DFT results

According to r²SCAN+rVV10, initially bare Pt(111), after adsorbing 1.2 I per nm² (0.80 nm² cell) (remark: r2SCAN+rVV10's magnetism here may be an artefact) has a mean Bader charge before the modification (surface Pt bonded to 1 I of the added atoms) of -0.05 e, a mean Bader charge after the modification (surface Pt bonded to 1 I of the added atoms) of -0.06 e, a mean length of the intact back bonds to Pt before the modification (surface Pt bonded to 1 I of the added atoms) of 2.782 Å and a mean length of the intact back bonds to Pt after the modification (surface Pt bonded to 1 I of the added atoms) of 2.818 Å. At the r²SCAN+rVV10 level, fluorinated wurtzite ZnO(0001), with 5.6 bridging F per nm², after replacing 3.7 O per nm² by 2 F each (1.08 nm² cell) (remark: the polar slab has an unscreened field) shows a mean Bader charge before the modification (surface Zn bonded to 1 F of the added atoms) of 1.29 e, a mean Bader charge after the modification (surface Zn bonded to 1 F of the added atoms) of 1.33 e, a mean length of the intact back bonds to F, O before the modification (surface Zn bonded to 1 F of the added atoms) of 1.976 Å and a mean length of the intact back bonds to F, O after the modification (surface Zn bonded to 1 F of the added atoms) of 1.968 Å. At the r²SCAN+rVV10 level, initially bare Ag(111), after adsorbing 10.4 Cl per nm² (0.86 nm² cell) (remark: a rebuilt layer, which a real surface needn't reach) shows a mean Bader charge before the modification (lifted surface Ag bonded to 4 Cl of the added atoms) of -0.02 e, a mean Bader charge after the modification (lifted surface Ag bonded to 4 Cl of the added atoms) of 0.57 e, a mean length of the intact back bonds to Ag before the modification (lifted surface Ag bonded to 4 Cl of the added atoms) of 2.883 Å and a mean length of the intact back bonds to Ag after the modification (lifted surface Ag bonded to 4 Cl of the added atoms) of 3.221 Å. According to r²SCAN+rVV10, initially bare RuAl(110), after adsorbing 4.0 S per nm² (1.00 nm² cell) (remark: r2SCAN+rVV10's magnetism here may be an artefact) has a mean Bader charge before the modification (surface Ru bonded to 1 S of the added atoms) of -1.83 e, a mean Bader charge after the modification (surface Ru bonded to 1 S of the added atoms) of -1.50 e, a mean length of the intact back bonds to Al before the modification (surface Ru bonded to 1 S of the added atoms) of 2.577 Å and a mean length of the intact back bonds to Al after the modification (surface Ru bonded to 1 S of the added atoms) of 2.603 Å. At the r²SCAN+rVV10 level, initially bare amorphous InGaZnO4, after replacing 7.7 O per nm² by 2 Cl each (1.16 nm² cell) (remark: a rebuilt layer, which a real surface needn't reach; one patch of a glass that a learned potential made) shows a mean Bader charge before the modification (surface In bonded to 1 Cl of the added atoms) of 1.93 e, a mean Bader charge after the modification (surface In bonded to 1 Cl of the added atoms) of 1.89 e, a mean length of the intact back bonds to O before the modification (surface In bonded to 1 Cl of the added atoms) of 2.140 Å and a mean length of the intact back bonds to O after the modification (surface In bonded to 1 Cl of the added atoms) of 2.148 Å. According to r²SCAN+rVV10, SnO₂(110) (rutile, fluorinated, 4.7 terminal + 4.7 bridging F per nm²) after 1:2 replacement of O by F at 4.7 O sites per nm² (1.29 nm² cell) (remark: a rebuilt layer, which a real surface needn't reach; sensitive to the slab's thickness) has a mean Bader charge before the modification (lifted surface Sn bonded to 2 F of the added atoms) of 2.68 e, a mean Bader charge after the modification (lifted surface Sn bonded to 2 F of the added atoms) of 2.77 e, a mean length of the intact back bonds to F, O before the modification (lifted surface Sn bonded to 2 F of the added atoms) of 2.059 Å and a mean length of the intact back bonds to F, O after the modification (lifted surface Sn bonded to 2 F of the added atoms) of 2.092 Å. According to r²SCAN+rVV10, the hydroxylated (0001) face of hexagonal-phase La₂O₃ in a rearranged configuration with OH, after adsorbing 3.3 molecules of HCl per square nanometer (1.20 nm² cell) (remark: a rebuilt layer, which a real surface needn't reach) has a mean Bader charge before the modification (surface O bonded to 1 H of the added atoms) of -1.37 e, a mean Bader charge after the modification (surface O bonded to 1 H of the added atoms) of -1.35 e, a mean length of the intact back bonds to La before the modification (surface O bonded to 1 H of the added atoms) of 2.500 Å and a mean length of the intact back bonds to La after the modification (surface O bonded to 1 H of the added atoms) of 2.620 Å. According to r²SCAN+rVV10, NiSi(010) (Pnma, b < a and b < c) with 0.9 I atoms per nm² adsorbed on the clean surface (1.13 nm² cell) (remark: the starting surface has a lower form) has a mean Bader charge before the modification (surface Si bonded to 1 I of the added atoms) of 0.27 e, a mean Bader charge after the modification (surface Si bonded to 1 I of the added atoms) of 0.59 e, a mean length of the intact back bonds to Ni, Si before the modification (surface Si bonded to 1 I of the added atoms) of 2.349 Å and a mean length of the intact back bonds to Ni, Si after the modification (surface Si bonded to 1 I of the added atoms) of 2.391 Å. At the r²SCAN+rVV10 level, a rearranged form of bare β-Ga2O3(010), after adsorbing 14.6 H per nm² (1.37 nm² cell) (remark: a rebuilt layer, which a real surface needn't reach) shows a mean Bader charge before the modification (surface Ga bonded to 1 H of the added atoms) of 1.93 e, a mean Bader charge after the modification (surface Ga bonded to 1 H of the added atoms) of 1.70 e, a mean length of the intact back bonds to O before the modification (surface Ga bonded to 1 H of the added atoms) of 1.938 Å and a mean length of the intact back bonds to O after the modification (surface Ga bonded to 1 H of the added atoms) of 1.905 Å. According to r²SCAN+rVV10, a rearranged form of amorphous Al2O3 with F, after adsorbing 5.4 HF per nm² (1.11 nm² cell) (remark: a rebuilt layer, which a real surface needn't reach; one patch of a glass that a learned potential made) has a mean Bader charge before the modification (surface O bonded to 1 H of the added atoms) of -1.72 e, a mean Bader charge after the modification (surface O bonded to 1 H of the added atoms) of -1.53 e, a mean length of the intact back bonds to Al before the modification (surface O bonded to 1 H of the added atoms) of 1.792 Å and a mean length of the intact back bonds to Al after the modification (surface O bonded to 1 H of the added atoms) of 1.819 Å. According to r²SCAN+rVV10, initially bare CoSi2(111), ending in a Si-Co-Si trilayer, after adsorbing 16.4 H per nm² (1.10 nm² cell) has a mean Bader charge before the modification (surface Co bonded to 1 H of the added atoms) of -1.02 e, a mean Bader charge after the modification (surface Co bonded to 1 H of the added atoms) of -1.08 e, a mean length of the intact back bonds to Si before the modification (surface Co bonded to 1 H of the added atoms) of 2.287 Å and a mean length of the intact back bonds to Si after the modification (surface Co bonded to 1 H of the added atoms) of 2.282 Å. According to r²SCAN+rVV10, initially bare cubic TaN(100) after substitution of 1.3 N per nm², each by 3 Cl (0.77 nm² cell) (remark: r2SCAN+rVV10's magnetism here may be an artefact; the starting surface has a lower form) has a mean Bader charge before the modification (surface Ta bonded to 1 Cl of the added atoms) of 1.90 e, a mean Bader charge after the modification (surface Ta bonded to 1 Cl of the added atoms) of 1.99 e, a mean length of the intact back bonds to N before the modification (surface Ta bonded to 1 Cl of the added atoms) of 2.186 Å and a mean length of the intact back bonds to N after the modification (surface Ta bonded to 1 Cl of the added atoms) of 2.200 Å. According to r²SCAN+rVV10, initially bare Si0.5Ge0.5(100), with buckled dimers (p(2×2)), after adsorbing 4.9 HF per nm² (1.23 nm² cell) (remark: a rebuilt layer, which a real surface needn't reach; one random arrangement of the alloy) has a mean Bader charge before the modification (lifted surface Si bonded to 3 F of the added atoms) of -0.15 e, a mean Bader charge after the modification (lifted surface Si bonded to 3 F of the added atoms) of 2.12 e, a mean length of the intact back bonds to Si before the modification (lifted surface Si bonded to 3 F of the added atoms) of 2.322 Å and a mean length of the intact back bonds to Si after the modification (lifted surface Si bonded to 3 F of the added atoms) of 2.315 Å. At the r²SCAN+rVV10 level, Si(110), with one H on each top Si atom, after adsorbing 9.6 H per nm² (1.25 nm² cell) (remark: a rebuilt layer, which a real surface needn't reach) shows a mean Bader charge before the modification (surface Si bonded to 1 H of the added atoms) of 0.28 e, a mean Bader charge after the modification (surface Si bonded to 1 H of the added atoms) of 0.97 e, a mean length of the intact back bonds to Si before the modification (surface Si bonded to 1 H of the added atoms) of 2.351 Å and a mean length of the intact back bonds to Si after the modification (surface Si bonded to 1 H of the added atoms) of 2.342 Å. According to r²SCAN+rVV10, TiN(100), starting from the clean surface, with 2.8 N per nm² each exchanged for 2 O (0.71 nm² cell) (remark: a rebuilt layer, which a real surface needn't reach) has a mean Bader charge before the modification (surface Ti bonded to 1 O of the added atoms) of 1.82 e, a mean Bader charge after the modification (surface Ti bonded to 1 O of the added atoms) of 1.84 e, a mean length of the intact back bonds to N before the modification (surface Ti bonded to 1 O of the added atoms) of 2.095 Å and a mean length of the intact back bonds to N after the modification (surface Ti bonded to 1 O of the added atoms) of 2.077 Å. At the r²SCAN+rVV10 level, copper (100) surface, bare before adsorption, with 15.8 × 10¹⁴ O atoms/cm² adsorbed (1.01 nm² cell) (remark: a rebuilt layer, which a real surface needn't reach; r2SCAN+rVV10's magnetism here may be an artefact) shows a mean Bader charge before the modification (surface Cu bonded to 2 O of the added atoms) of 0.00 e, a mean Bader charge after the modification (surface Cu bonded to 2 O of the added atoms) of 0.53 e, a mean length of the intact back bonds to Cu before the modification (surface Cu bonded to 2 O of the added atoms) of 2.512 Å and a mean length of the intact back bonds to Cu after the modification (surface Cu bonded to 2 O of the added atoms) of 2.623 Å. According to r²SCAN+rVV10, the initially bare amorphous HfO₂ surface at an adsorbed HBr coverage of 10.0 nm⁻² (1.20 nm² cell) (remark: a rebuilt layer, which a real surface needn't reach; one patch of a glass that a learned potential made) has a mean Bader charge before the modification (surface O bonded to 1 H of the added atoms) of -1.30 e, a mean Bader charge after the modification (surface O bonded to 1 H of the added atoms) of -1.32 e, a mean length of the intact back bonds to Hf before the modification (surface O bonded to 1 H of the added atoms) of 2.085 Å and a mean length of the intact back bonds to Hf after the modification (surface O bonded to 1 H of the added atoms) of 2.236 Å. At the r²SCAN+rVV10 level, the surface formed by adsorbing HF on bare MgO(100) at an areal density of 8.5 nm⁻² (1.41 nm² cell) (remark: a rebuilt layer, which a real surface needn't reach) shows a mean Bader charge before the modification (surface Mg bonded to 1 F of the added atoms) of 1.74 e, a mean Bader charge after the modification (surface Mg bonded to 1 F of the added atoms) of 1.75 e, a mean length of the intact back bonds to O before the modification (surface Mg bonded to 1 F of the added atoms) of 2.098 Å and a mean length of the intact back bonds to O after the modification (surface Mg bonded to 1 F of the added atoms) of 2.104 Å. According to r²SCAN+rVV10, germanium (100) surface, initially bare with p(2×2) buckled dimers, with 9.4 × 10¹⁴ H atoms/cm² adsorbed (1.28 nm² cell) (remark: a rebuilt layer, which a real surface needn't reach) has a mean Bader charge before the modification (surface Ge bonded to 1 H of the added atoms) of 0.07 e, a mean Bader charge after the modification (surface Ge bonded to 1 H of the added atoms) of 0.32 e, a mean length of the intact back bonds to Ge before the modification (surface Ge bonded to 1 H of the added atoms) of 2.499 Å and a mean length of the intact back bonds to Ge after the modification (surface Ge bonded to 1 H of the added atoms) of 2.469 Å. At the r²SCAN+rVV10 level, restructured a-Si₃N₄ with NH₂ and NH groups after substituting F for 2.6 NH₂ groups per nm² (1.16 nm² cell) (remark: one patch of a glass that a learned potential made) shows a mean Bader charge before the modification (surface Si bonded to 1 F of the added atoms) of 3.19 e, a mean Bader charge after the modification (surface Si bonded to 1 F of the added atoms) of 3.24 e, a mean length of the intact back bonds to N before the modification (surface Si bonded to 1 F of the added atoms) of 1.768 Å and a mean length of the intact back bonds to N after the modification (surface Si bonded to 1 F of the added atoms) of 1.751 Å. According to r²SCAN+rVV10, AlN(10-10), with one F on each top Al and one H on each top N, after adsorbing 6.5 HF per nm² (0.93 nm² cell) (remark: a rebuilt layer, which a real surface needn't reach) has a mean Bader charge before the modification (surface N bonded to 1 H of the added atoms) of -2.49 e, a mean Bader charge after the modification (surface N bonded to 1 H of the added atoms) of -2.07 e, a mean length of the intact back bonds to Al before the modification (surface N bonded to 1 H of the added atoms) of 1.881 Å and a mean length of the intact back bonds to Al after the modification (surface N bonded to 1 H of the added atoms) of 1.899 Å. According to r²SCAN+rVV10, a rearranged fluorinated (110)-oriented rutile TiO₂ surface with terminal and bridging F species, after adsorption of 0.9 × 10¹⁴ HF molecules/cm² (1.15 nm² cell) (remark: sensitive to the slab's thickness) has a mean Bader charge before the modification (surface Ti bonded to 1 F of the added atoms) of 2.34 e, a mean Bader charge after the modification (surface Ti bonded to 1 F of the added atoms) of 2.42 e, a mean length of the intact back bonds to F, O before the modification (surface Ti bonded to 1 F of the added atoms) of 1.889 Å and a mean length of the intact back bonds to F, O after the modification (surface Ti bonded to 1 F of the added atoms) of 1.981 Å. At the r²SCAN+rVV10 level, initially bare NiAl(110), after adsorbing 1.1 H per nm² (0.92 nm² cell) shows a mean Bader charge before the modification (surface Ni bonded to 1 H of the added atoms) of -1.81 e, a mean Bader charge after the modification (surface Ni bonded to 1 H of the added atoms) of -1.49 e, a mean length of the intact back bonds to Al before the modification (surface Ni bonded to 1 H of the added atoms) of 2.448 Å and a mean length of the intact back bonds to Al after the modification (surface Ni bonded to 1 H of the added atoms) of 2.475 Å. According to r²SCAN+rVV10, initially bare Ir(111), after adsorbing 3.9 I per nm² (0.76 nm² cell) has a mean Bader charge before the modification (surface Ir bonded to 1 I of the added atoms) of -0.07 e, a mean Bader charge after the modification (surface Ir bonded to 1 I of the added atoms) of -0.04 e, a mean length of the intact back bonds to Ir before the modification (surface Ir bonded to 1 I of the added atoms) of 2.699 Å and a mean length of the intact back bonds to Ir after the modification (surface Ir bonded to 1 I of the added atoms) of 2.707 Å. According to r²SCAN+rVV10, hydroxylated bixbyite Y2O3(111), with 3.1 bridging OH per nm², after replacing 3.1 OH per nm² by Cl (1.94 nm² cell) has a mean Bader charge before the modification (surface Y bonded to 1 Cl of the added atoms) of 2.22 e, a mean Bader charge after the modification (surface Y bonded to 1 Cl of the added atoms) of 2.21 e, a mean length of the intact back bonds to O before the modification (surface Y bonded to 1 Cl of the added atoms) of 2.277 Å and a mean length of the intact back bonds to O after the modification (surface Y bonded to 1 Cl of the added atoms) of 2.268 Å. According to r²SCAN+rVV10, aluminum (111) surface, bare before adsorption, with 10.9 × 10¹⁴ O atoms/cm² adsorbed (0.83 nm² cell) has a mean Bader charge before the modification (surface Al bonded to 2 O of the added atoms) of 0.01 e, a mean Bader charge after the modification (surface Al bonded to 2 O of the added atoms) of 1.38 e, a mean length of the intact back bonds to Al before the modification (surface Al bonded to 2 O of the added atoms) of 2.833 Å and a mean length of the intact back bonds to Al after the modification (surface Al bonded to 2 O of the added atoms) of 2.826 Å. According to r²SCAN+rVV10, initially bare m-ZrO₂(1̄11) at an oxygen replacement density of 0.8 nm⁻², with 2 F taking the place of each O (1.33 nm² cell) has a mean Bader charge before the modification (surface Zr bonded to 1 F of the added atoms) of 2.65 e, a mean Bader charge after the modification (surface Zr bonded to 1 F of the added atoms) of 2.70 e, a mean length of the intact back bonds to O before the modification (surface Zr bonded to 1 F of the added atoms) of 2.174 Å and a mean length of the intact back bonds to O after the modification (surface Zr bonded to 1 F of the added atoms) of 2.156 Å. At the r²SCAN+rVV10 level, initially bare InP(110), after adsorbing 1.4 Cl per nm² (1.47 nm² cell) shows a mean Bader charge before the modification (surface In bonded to 1 Cl of the added atoms) of 0.87 e, a mean Bader charge after the modification (surface In bonded to 1 Cl of the added atoms) of 1.13 e, a mean length of the intact back bonds to P before the modification (surface In bonded to 1 Cl of the added atoms) of 2.512 Å and a mean length of the intact back bonds to P after the modification (surface In bonded to 1 Cl of the added atoms) of 2.577 Å. At the r²SCAN+rVV10 level, GaN(0001) with 75% of the surface Ga atoms terminated by OH and 25% by H₂O, after adsorption of 7.6 HF/nm² (1.05 nm² cell) (remark: a rebuilt layer, which a real surface needn't reach; the polar slab has an unscreened field; the starting surface has a lower form) shows a mean Bader charge before the modification (surface Ga bonded to 1 F of the added atoms) of 1.74 e, a mean Bader charge after the modification (surface Ga bonded to 1 F of the added atoms) of 1.81 e, a mean length of the intact back bonds to N before the modification (surface Ga bonded to 1 F of the added atoms) of 1.948 Å and a mean length of the intact back bonds to N after the modification (surface Ga bonded to 1 F of the added atoms) of 1.946 Å. According to r²SCAN+rVV10, the Ru(0001) slab with a (2×2) O_hcp adlayer at ¼ ML and 15.9 added F adatoms per nm² (1.01 nm² cell) (remark: a rebuilt layer, which a real surface needn't reach) has a mean Bader charge before the modification (surface Ru bonded to 1 F of the added atoms) of 0.20 e, a mean Bader charge after the modification (surface Ru bonded to 1 F of the added atoms) of 0.49 e, a mean length of the intact back bonds to O, Ru before the modification (surface Ru bonded to 1 F of the added atoms) of 2.605 Å and a mean length of the intact back bonds to O, Ru after the modification (surface Ru bonded to 1 F of the added atoms) of 2.600 Å. At the r²SCAN+rVV10 level, a rearranged configuration of the OH-covered amorphous SiO₂ surface after exchange of 2.8 OH groups per nm² for Cl (1.45 nm² cell) (remark: a rebuilt layer, which a real surface needn't reach; one patch of a glass that a learned potential made) shows a mean Bader charge before the modification (lifted surface Si bonded to 1 Cl of the added atoms) of 3.36 e, a mean Bader charge after the modification (lifted surface Si bonded to 1 Cl of the added atoms) of 3.29 e, a mean length of the intact back bonds to O before the modification (lifted surface Si bonded to 1 Cl of the added atoms) of 1.623 Å and a mean length of the intact back bonds to O after the modification (lifted surface Si bonded to 1 Cl of the added atoms) of 1.620 Å. At the r²SCAN+rVV10 level, a rearranged form of bare C54-TiSi2(001), after adsorbing 5.1 H per nm² (1.57 nm² cell) shows a mean Bader charge before the modification (surface Si bonded to 1 H of the added atoms) of -0.59 e, a mean Bader charge after the modification (surface Si bonded to 1 H of the added atoms) of 0.01 e, a mean length of the intact back bonds to Si, Ti before the modification (surface Si bonded to 1 H of the added atoms) of 2.521 Å and a mean length of the intact back bonds to Si, Ti after the modification (surface Si bonded to 1 H of the added atoms) of 2.569 Å.